Calculated properties

| Crystal | Space group | Theory | Magnetization M [μB/atom] |
|---|---|---|---|
| Li$_4$Mn$_3$NiO$_{16}$P$_4$ | Pm, No. 6 | r2SCAN+U | 0.11 |